BaPdSe2O6 (C2/c) by DFT-PBEsol (remark: doubtful) -> m$_e$* 3.92 m_0
C$_{10}$H$_3$Br$_2$Cl$_2$IN$_2$ (P1) by PBEsol+D3(BJ) (remark: doubtful) -> m$_e$* 5.70 m_0
Cl$_5$CuNa$_4$ (R3m) by DFT-PBEsol -> m$_e$* 0.47 m_0
F$_6$GaK$_2$Li (Fm$\bar{3}$m) by DFT-HSE06 -> m$_e$* 0.63 m_0
ordered BeS$_{0.5}$Se$_{0.5}$ (I$\bar{4}$2d), -3% biaxial strain in the (100) plane by GLLB-SC (remark: doubtful) -> m$_e$* 0.36 m_0
C$_5$H$_{10}$N$_2$O$_5$ (C2/c) by r²SCAN+D3(BJ) -> m$_e$* 6.17 m_0
ordered W$_{0.25}$Mo$_{0.75}$S$_{0.5}$Te$_{1.5}$ (Imm2) by rev-vdW-DF2 -> m$_e$* 0.67 m_0
Bi$_6$SeSn$_3$Te$_{11}$ (Cm) by r²SCAN+rVV10 -> m$_e$* 0.15 m_0
double perovskite La$_2$LiO$_6$Ta, at 12 GPa by DFT-PBEsol -> m$_e$* 1.68 m_0
zircon-type BiO$_4$V, -0.8% biaxial strain in the (100) plane by DFT-r2SCAN (remark: doubtful) -> m$_e$* 1.33 m_0
F$_4$Sn (C2/c), at 3 GPa by mTASK -> m$_e$* 0.62 m_0
Cd$_2$InLiSe$_4$ (I$\bar{4}$2m), +3% biaxial strain in the (001) plane by DFT-HSE06 -> m$_e$* 0.17 m_0
Cd2MgWO6 (P21/c) by DFT-r2SCAN -> m$_e$* 0.85 m_0
CuGaO$_3$SSr$_2$ (P4/nmm), +3.6% shear strain between [001] and [110] by DFT-r2SCAN -> m$_e$* 0.30 m_0
ordered NaMg$_{0.5}$Cd$_{0.5}$F$_3$ (R3) by DFT (LDA) -> m$_e$* 0.65 m_0
hexagonal WO3 (P6/mmm), +1.12% shear strain between [1-100] and [0001] by AM05 -> m$_e$* 0.23 m_0; vs measured: unstrained WO3 (P21/c): electron mass 0.9 m_e (298 K, approximate value)
BiO$_6$SbSr$_2$ (R$\bar{3}$), at 8 GPa by DFT-PBEsol -> m$_e$* 0.51 m_0
BiISe (P2$_1$/m), -1% biaxial strain in the (100) plane by mBEEF -> m$_e$* 0.28 m_0
ordered Hf$_{0.5}$Zr$_{0.5}$Mo$_2$O$_8$ (C2/m) by DFT-r2SCAN (remark: doubtful) -> m$_e$* 0.98 m_0
In$_4$S$_4$Sn (Pa$\bar{3}$), on the lattice of In4SnSe4 by DFT-HSE06 -> m$_e$* 0.17 m_0
HfSSe$_5$Sn$_2$ (P3m1), +1.5% uniaxial strain along [1-100], other dimensions held by rev-vdW-DF2 -> m$_e$* 0.41 m_0
LiNaO$_6$TeTi (R3) by BEEF-vdW (remark: doubtful) -> m$_e$* 1.02 m_0
AuCsF$_6$ (R$\bar{3}$) by optB86b-vdW (remark: doubtful) -> m$_e$* 3.66 m_0
GeS$_2$ (I$\bar{4}$2d), -1% biaxial strain in the (100) plane by PBEsol+D3(BJ) -> m$_e$* 0.54 m_0
Al$_6$Si$_5$ (R$\bar{3}$c), at 10 GPa by DFT-HSE06 -> m$_e$* 0.22 m_0
Au$_4$CoS$_7$Sn$_2$ (C2) by mBEEF (remark: not the ground state; doubtful) -> m$_e$* 3.82 m_0
CH$_2$ClI (Pna2$_1$), +1% biaxial strain in the (001) plane by r²SCAN+D3(BJ) -> m$_e$* 1.44 m_0
CS$_2$ (Cmce), at 4 GPa by r²SCAN+D3(BJ) -> m$_e$* 0.90 m_0
ferroelectric orthorhombic O$_2$Zr by BLYP (remark: doubtful) -> m$_e$* 1.32 m_0
Hf$_2$S$_5$SeSn (P3m1), +1.5% biaxial strain in the (0001) plane by rev-vdW-DF2 -> m$_e$* 0.55 m_0
tetragonal CaO$_3$Ti by DFT-HSE06 (remark: doubtful) -> m$_e$* 0.77 m_0
AgInSe$_2$ (P4$_2$/m), +1% uniaxial strain along [100], other dimensions held by DFT-HSE06 -> m$_e$* 0.43 m_0